Computed values

An ordered monolayer of the thiol C6H6S (R-SH → RS* + H*, R = phenyl, H* on a surface anion) on bare tetragonal SrTiO3(001), SrO-ended (3.3 molecules per nm², 1 per cell) was studied in BEEF-vdW on rev-vdW-DF2 geometries (remark: this kind of calculation missed its lab check; such changes were mostly too negative), where its WF shift vs. uncoated substrate (flat-band vacuum-level step) equals 3.05 eV.
A F interstitial in O₂Ru (P4₂/mnm, #136) (another low-lying configuration, fluorine surrounded by 1 ruthenium and 6 oxygen atoms, 1.47 Å from the nearest oxygen position in the pristine host) was studied in r²SCAN+rVV10 on rescaled r²SCAN geometries (remark: not checked against measurements; run without spin, though r2SCAN would give the crystal moments), where its relative energy E_rel with respect to the site most favoured by r2SCAN (F with 3 Ru and 4 O neighbours, host O pushed off its lattice site, no zero-point correction) equals 0.16 eV.
Within BEEF-vdW on rescaled rev-vdW-DF2 geometries, subsurface nitrogen occupying an interstitial position in Si-terminated NbSi₂(101̄2) (most favorable subsurface site in the top 2.15 Å for the most weakly adsorbed atom at a coverage of 4.9 N atoms per nm² (5 per supercell), the rest left on the surface) (remark: the same calculation in rev-vdW-DF2 missed its lab check on pure metals) is found to have an E − E(N on surface) of 0.58 eV.
A Re-for-Zn substitution in MgSe₂Zn (P4̄m2, #115) (alloy with ordered site occupancies) was studied in HSE, where its emission FWHM at 300 K for electron capture in charge state +2 equals 0.30 eV.
SiH3(NMe2) adsorbed on bare monoclinic ZrO2(001) (molecularly adsorbed at 0.93 per nm²) was studied in r²SCAN+rVV10 (remark: the surface is metastable, as it has a lower form; at best metastable, as a reacted form is lower in r2SCAN+rVV10), where its slab deformation energy equals 2.60 eV, its deformation energy of the adsorbate equals 3.88 eV, its adsorbate-surface interaction energy E_int at the adsorbed geometry equals -8.62 eV and its nonlocal dispersion component of E_ads equals -0.54 eV.
the aqueous conversion of [Sn(C2HO4)(H2O)3]⁺ (roughly square pyramidal, singlet, ligand bound by 2 carboxyl O, protonated at carboxyl O) to [Sn(C2HO4)(H2O)4]⁺ (pentagonal pyramidal, singlet, ligand bound by 2 carboxyl O, protonated at carboxyl O) (balanced by liquid water; ligand, in any protonation state: oxalate) was studied in PBE0-D3(BJ)/SMD//B3LYP-D4 with no outer waters (remark: not checked against measurements), where its ΔG°(25 °C) equals 8.3 kJ/mol.
polar orthorhombic (Pca21) HfO₂ with Tb on 6.25% of the cation sites and compensating vacancies on 1.56% of the O sites (no applied stress, random alloy modelled by one Hf₃₀Tb₂O₆₃ SQS, single-domain, axis convention: 1 the longest axis, 3 parallel to P on the fluorite-referenced branch) was studied in r²SCAN+rVV10, where its clamped-ion piezoelectric coefficient e33 equals 0.58 C m⁻², its internal-strain term of e33 equals -1.98 C m⁻² and its C33 at fixed internal atomic coordinates equals 442 GPa.
Within LAK on r²SCAN geometries, an O atom (neighbours Ga at 1.83 Å (which has 4 O), Ga at 1.88 Å (4 O), In at 2.18 Å (6 O); 2.45 Å from the defect) at interstitial H (charge -1; as H on metal; nearest metals Ga at 1.5 Å, Ga at 2.6 Å, Ga at 2.9 Å, In at 2.9 Å and Ga at 3.0 Å) in amorphous In-Ga mixed oxide with a molar In-to-Ga ratio of 1:1 (remark: such values missed their lab check; a learned potential made the glass; usually not the lowest form at this charge; includes a lasting rearrangement of the glass) is found to have a C_Q (e²qQ/h) of ¹⁷O of 4.07 MHz and a quadrupole asymmetry parameter η of 0.60.
Hf(N(CH3)2)4 adsorbed on Si-terminated HfSi(210) (axes b < c < a) was studied in r²SCAN+rVV10//rev-vdW-DF2 (remark: the same calculation in rev-vdW-DF2 missed its lab check), where its adsorption energy, with more negative values meaning stronger binding equals -3.09 eV and its formation energy w.r.t. Hf(s) + CH₄(g) + NH₃(g) + H₂(g) equals 3.53 eV.
A C atom (in C8H21N2Si; bonded to N and 3 C; C-N 1.48 Å, C-C 1.53 Å) of reacted SiH2(NHtBu)2 (split into C8H21N2Si (on Si) and H (on Si)) on unpassivated silicon (100) in the p(2×2) tilted-dimer structure (θ = 0.42 nm⁻²) was studied in HSE06 ΔSCF on r²SCAN+rVV10 geometries (remark: not checked against measurements; other products may be lower), where its core-level C 1s binding-energy shift (relative to C bonded to N and 3 C in gaseous SiH2(NHtBu)2) equals 0.16 eV.
Within RPBE-D3(0) on r²SCAN+rVV10 geometries, atomic silicon (one atom) on free-standing pristine ML 1H-WS₂ (remark: r2SCAN+rVV10 missed the one such barrier measured; bonds of the sheet break open; partly strain, at r2SCAN+rVV10's lattice constant) is found to have an energy at the permeation saddle point (free-atom limit taken as zero) of 2.11 eV.
V_Ga near the interface of pseudomorphic Al₀.₅Ga₀.₅N on GaN(0001) (in GaN, 6.2 Å from interface 1 (GaN (0001), Ga face, against Al₀.₅Ga₀.₅N), 4 N neighbours) was studied in r²SCAN (remark: one site in one model; the defect moves or rebonds away from this site; a broken-symmetry spin state; the same calculation in HSE06 missed its lab check), where its effective correlation energy U_eff at charge state +2 equals -0.38 eV and its effective correlation energy U_eff at charge state +1 equals 0.09 eV.
The reaction O-H* + SiH2Cl2 → O-SiH2Cl* + HCl (first ligand exchange) on hydroxylated α-Al2O3(0001), with 5.1 terminal OH and 5.1 bridging OH per nm² (1.37 nm² cell) was studied in rev-vdW-DF2//r²SCAN+rVV10 (remark: not checked against measurements), where its pre-reaction adsorption energy (negative = energetically favorable) equals -0.47 eV, its reaction energy after byproduct desorption, relative to the separated reactants equals -0.53 eV, its energy of reaction with all products still adsorbed, relative to the isolated reactants equals -0.64 eV and its desorption energy E_des of the gaseous product equals 0.10 eV.
Within optB88-vdW//rev-vdW-DF2, atomic Al adsorbed on Al/Sc-terminated Al3Sc(111) precovered with 15.3 Al per nm² (2.03 nm² cell) (remark: the same calculation in rev-vdW-DF2 missed its lab check on clean surfaces; an adsorbed state may be short-lived; the clean surface's cell may differ in width) is found to have a weakening of adsorption relative to the clean surface (positive if weaker) of 0.32 eV.
Within r²SCAN with a full core hole, an O atom (neighbours Ga at 1.84 Å (which has 4 O), In at 2.12 Å (5 O), In at 2.21 Å (6 O); 2.47 Å from the defect) at an O vacancy (charge 0; the missing O was bonded to 2 In and 2 Ga; nearest metals Ga at 1.7 Å, Ga at 1.8 Å, In at 2.0 Å, In at 2.4 Å and In at 3.5 Å) in amorphous oxide with a metal composition of In:Ga:Zn = 3:2:1 (broadened by 1 eV, energy scale aligned to the experimental peak of ZnO) (remark: such values missed their lab check; a learned potential made the glass; includes a lasting rearrangement of the glass) is found to have an O K-edge absorption onset at a cross section of 0.25 Mb of 531.71 eV, an O K-edge XAS centroid (528–548 eV) of 538.29 eV, an E_peak (O K-edge XAS, peak 1 of 2) of 534.1 eV and an O K-edge NEXAFS peak energy (2nd peak out of 2) of 537.7 eV.
Within DD-PBE0 on HSE06 geometries, an Ir-for-Ga substitution in monoclinic Ga₂O₃ (charge +2, spin 1, on the Ga site with 6 O at a mean 2.00 Å, about Cs symmetry, nucleus: Ga with 6 O at 1.90 to 2.21 Å, 3.17 Å from the atom with the most spin, mean of 2 alike) (remark: the isotropic part lacks core polarization) is found to have an isotropic hf interaction constant a of ⁶⁹Ga of 14.0 MHz and a ⁶⁹Ga anisotropic hyperfine parameter b (A∥ = a + 2b) of 1.51 MHz.